{"formula": "monoclinic ZrO₂, space group P21/c, doped with ytterbium (18.8% of cation sites) and containing 4.69% compensating oxygen vacancies", "case": "fully relaxed, single Zr₂₆Yb₆O₆₁ SQS", "xc": "r2SCAN+rVV10", "remark": "not checked against measurements; the monoclinic phase is strongly distorted", "K_VRH [GPa]": 153, "G_VRH [GPa]": 74}
{"formula": "polar orthorhombic (Pca21) Hf₀.₅Zr₀.₅O₂ with Sc on 6.25% of the cation sites and W on 3.12% of the cation sites", "case": "fully relaxed, single Zr₁₅Hf₁₄Sc₂WO₆₄ SQS", "xc": "r2SCAN+rVV10", "remark": "not checked against measurements", "K_VRH [GPa]": 210, "G_VRH [GPa]": 112}
{"formula": "polar orthorhombic (Pca21) ZrO2 with Si on 6.25% of the cation sites, with the dopants filling adjacent cation planes in turn, normal to the polar phase's b axis", "case": "stress-free, Zr30Si2O64 cell", "xc": "PBEsol", "remark": "not checked against measurements", "K_VRH [GPa]": 193, "G_VRH [GPa]": 86}
{"formula": "Hf₀.₅Zr₀.₅O₂ in the polar orthorhombic Pca2_1 structure with La replacing 12.5% and Ce replacing 6.25% of the cations, charge-balanced by vacancies on 3.12% of the O sites", "case": "fully relaxed, single Hf₁₃Zr₁₃La₄Ce₂O₆₂ SQS", "xc": "r2SCAN", "remark": "not checked against measurements; the polar phase is strongly distorted", "K_VRH [GPa]": 194, "G_VRH [GPa]": 85}
{"formula": "polar orthorhombic (Pca21) ZrO₂ with Sc on 3.12% of the cation sites and Nb on 3.12% of the cation sites", "case": "fully relaxed, single Zr₃₀ScNbO₆₄ SQS", "xc": "HSE06", "remark": "not checked against measurements", "K_VRH [GPa]": 203, "G_VRH [GPa]": 108}
{"formula": "monoclinic (P21/c) HfO2 with Fe on 12.5% of the cation sites and compensating vacancies on 3.12% of the O sites", "case": "stress-free, one quasi-random Hf28Fe4O62 cell", "xc": "r2SCAN+rVV10", "remark": "not checked against measurements", "K_VRH [GPa]": 206, "G_VRH [GPa]": 92}
{"formula": "polar orthorhombic (Pca21) ZrO2 with Ca on 6.25% of the cation sites and compensating vacancies on 3.12% of the O sites", "case": "stress-free, one quasi-random Zr30Ca2O62 cell", "xc": "HSE06", "remark": "not checked against measurements; the polar phase is strongly distorted", "K_VRH [GPa]": 202, "G_VRH [GPa]": 88}
{"formula": "polar orthorhombic (Pca21) Hf₀.₅Zr₀.₅O₂ with Sc on 3.12% of the cation sites and Ta on 3.12% of the cation sites", "case": "fully relaxed, single Hf₁₅Zr₁₅ScTaO₆₄ SQS", "xc": "LDA", "remark": "not checked against measurements", "K_VRH [GPa]": 230, "G_VRH [GPa]": 115}
{"formula": "Hf₀.₅Zr₀.₅O₂ in the polar orthorhombic Pca2_1 structure with Al replacing 6.25% and Si replacing 3.12% of the cations, charge-balanced by vacancies on 1.56% of the O sites", "case": "fully relaxed, single Zr₁₅Hf₁₄Al₂SiO₆₃ SQS", "xc": "r2SCAN", "remark": "not checked against measurements; the polar phase is strongly distorted; uncertain, as one strain is very soft", "K_VRH [GPa]": 184, "G_VRH [GPa]": 75}
{"formula": "Lu+Nb co-substituted Hf₀.₅Zr₀.₅O₂ with the tetragonal P42/nmc structure (cation-site fractions: 12.5% Lu, 12.5% Nb)", "case": "fully relaxed, single Hf₁₂Zr₁₂Lu₄Nb₄O₆₄ SQS", "xc": "r2SCAN+rVV10", "remark": "not checked against measurements", "K_VRH [GPa]": 198, "G_VRH [GPa]": 64}
{"formula": "ferroelectric Pca21-phase Hf₀.₅Zr₀.₅O₂ with uncompensated V_O (4.69% of O sites)", "case": "fully relaxed, single Hf₁₆Zr₁₆O₆₁ SQS", "xc": "LDA", "remark": "not checked against measurements", "K_VRH [GPa]": 213, "G_VRH [GPa]": 109}
{"formula": "monoclinic (P21/c) ZrO2 with Sn on 3.12% of the cation sites", "case": "stress-free, one quasi-random Zr31SnO64 cell", "xc": "r2SCAN+rVV10", "remark": "not checked against measurements", "K_VRH [GPa]": 167, "G_VRH [GPa]": 91}
{"formula": "Y-doped ferroelectric orthorhombic ZrO₂ (Pca2_1, 12.5% of cation sites) with charge-compensating vacancies on 3.12% of the O sites and the dopants successively filling adjacent cation planes perpendicular to the a axis", "case": "Zr₂₈Y₄O₆₂ periodic cell, no epitaxial constraint, relaxed lattice", "xc": "PBEsol", "remark": "not checked against measurements; the polar phase is strongly distorted", "K_VRH [GPa]": 195, "G_VRH [GPa]": 86}
{"formula": "polar orthorhombic (Pca21) HfO₂ with Ba on 9.38% of the cation sites and compensating vacancies on 4.69% of the O sites", "case": "fully relaxed, single Hf₂₉Ba₃O₆₁ SQS", "xc": "r2SCAN", "remark": "not checked against measurements; a more distorted form of the stress-free polar phase is lower", "K_VRH [GPa]": 161, "G_VRH [GPa]": 87}
{"formula": "polar orthorhombic (Pca21) ZrO₂ with Bi on 6.25% of the cation sites and compensating vacancies on 1.56% of the O sites", "case": "fully relaxed, single Zr₃₀Bi₂O₆₃ SQS", "xc": "PBEsol", "remark": "not checked against measurements", "K_VRH [GPa]": 192, "G_VRH [GPa]": 93}
{"formula": "polar orthorhombic (Pca21) ZrO2 with Sc on 3.12% of the cation sites and V on 3.12% of the cation sites", "case": "stress-free, one quasi-random Zr30ScVO64 cell", "xc": "HSE06", "remark": "not checked against measurements", "K_VRH [GPa]": 188, "G_VRH [GPa]": 96}
{"formula": "monoclinic HfO₂, space group P21/c, doped with yttrium (18.8% of cation sites) and containing 4.69% compensating oxygen vacancies", "case": "fully relaxed, single Hf₂₆Y₆O₆₁ SQS", "xc": "r2SCAN+rVV10", "remark": "not checked against measurements", "K_VRH [GPa]": 185, "G_VRH [GPa]": 89}
{"formula": "polar orthorhombic (Pca21) HfO2 with Eu on 12.5% of the cation sites and compensating vacancies on 3.12% of the O sites", "case": "stress-free, one quasi-random Hf28Eu4O62 cell", "xc": "r2SCAN", "remark": "not checked against measurements", "K_VRH [GPa]": 201, "G_VRH [GPa]": 91}
{"formula": "polar orthorhombic (Pca21) ZrO2 with B on 12.5% of the cation sites and compensating vacancies on 3.12% of the O sites", "case": "stress-free, one quasi-random Zr28B4O62 cell", "xc": "r2SCAN+rVV10", "remark": "not checked against measurements; the polar phase is strongly distorted", "K_VRH [GPa]": 170, "G_VRH [GPa]": 76}
{"formula": "polar o-phase HfO₂:Ce (12.5% of cations) with the Ce atoms clustered on neighbouring sites", "case": "Hf₂₈Ce₄O₆₄ periodic cell, no epitaxial constraint, relaxed lattice", "xc": "PBEsol", "remark": "not checked against measurements", "K_VRH [GPa]": 214, "G_VRH [GPa]": 103}
{"formula": "polar orthorhombic (Pca21) HfO₂ with Lu on 18.8% of the cation sites and compensating vacancies on 4.69% of the O sites", "case": "fully relaxed, single Hf₂₆Lu₆O₆₁ SQS", "xc": "r2SCAN+rVV10", "remark": "not checked against measurements; the polar phase is strongly distorted; a more distorted form of the stress-free polar phase is lower", "K_VRH [GPa]": 207, "G_VRH [GPa]": 86}
{"formula": "polar orthorhombic (Pca21) ZrO₂ with Ba on 3.12% of the cation sites and Ta on 6.25% of the cation sites", "case": "fully relaxed, single Zr₂₉Ta₂BaO₆₄ SQS", "xc": "HSE06", "remark": "not checked against measurements", "K_VRH [GPa]": 189, "G_VRH [GPa]": 100}
{"formula": "HfO₂ in the polar orthorhombic Pca2_1 structure with La replacing 12.5% and Ti replacing 6.25% of the cations, charge-balanced by vacancies on 3.12% of the O sites", "case": "fully relaxed, single Hf₂₆La₄Ti₂O₆₂ SQS", "xc": "HSE06", "remark": "not checked against measurements; the polar phase is strongly distorted; uncertain, as one strain is very soft", "K_VRH [GPa]": 162, "G_VRH [GPa]": 65}
{"formula": "cation–anion codoped Pca2₁ HfO₂ (Ta on 6.25% of cation sites, N on 3.12% of anion sites)", "case": "fully relaxed, single Hf₃₀Ta₂O₆₂N₂ SQS", "xc": "r2SCAN", "remark": "not checked against measurements", "K_VRH [GPa]": 220, "G_VRH [GPa]": 118}